CaNi4B (No. 191), (10-13) face by PBEsol → surface energy 1.96 J/m2
Zn2AlO2(BO3) (No. 55), (001) face by r²SCAN → surface energy 0.94 J/m2
Co4Sc3Cr2V3O16 (P2), (110) surface by r²SCAN → surface energy 1.36 J/m2
half-Heusler ZrIrSb, (331) face by r2SCAN+rVV10 (remark: may be polar) → surface energy 2.14 J/m2
KCuGe (No. 198), (100) face by r²SCAN → surface energy 0.43 J/m2
MoO3 (No. 9), (11-1) face by r²SCAN → surface energy 0.36 J/m2
Cs3W2Si2N8 (No. 122), (112) face by r²SCAN → surface energy 0.88 J/m2
KLa3S2F6 (No. 99), (110) face by r²SCAN (remark: may be polar) → surface energy 1.64 J/m2
Ir3Sn7 (Im-3m), (211) surface by LDA → surface energy 0.94 J/m2
SrNi4B (No. 191), (10-10) face, treated as non-magnetic by r²SCAN → surface energy 1.71 J/m2
Sc6Ta2C7 (No. 12), (22-3) face by r²SCAN → surface energy 1.41 J/m2
W2Te3Se (No. 156), (10-13) face by r2SCAN+rVV10 (remark: may be polar) → surface energy 0.83 J/m2
K3Al5Te8 (C2), (010) surface by r2SCAN+rVV10 → surface energy 0.28 J/m2
HfMo7N12 (Cm), (023) surface by PBEsol → surface energy 1.95 J/m2
Ca2ZrO4 (Pmc21), (001) surface by r²SCAN → surface energy 1.23 J/m2
V3N2 (No. 167), (11-23) face by r²SCAN → surface energy 2.23 J/m2
ScNi3Cu2 (No. 65), (041) face, treated as non-magnetic by r²SCAN → surface energy 1.98 J/m2
PtRuP8F24 (No. 5), (10-1) face by r2SCAN+rVV10 (remark: perhaps lowered by a distortion) → surface energy 0.11 J/m2
Cs4AsF3 (No. 63), (131) face by r2SCAN+rVV10 (remark: perhaps lowered by a distortion) → surface energy 0.15 J/m2
Heusler LiPd2Si, (210) face by r²SCAN → surface energy 1.24 J/m2
PtAg2 (No. 71), (101) face by r2SCAN+rVV10 → surface energy 1.44 J/m2
VMnP (No. 129), (112) face by r2SCAN+rVV10 → surface energy 2.12 J/m2
1T-MoS2, (0001) face by r2SCAN+D4 → surface energy 0.19 J/m2
Cu4Mg4NiO9 (No. 8), (201) face by r²SCAN → surface energy 0.95 J/m2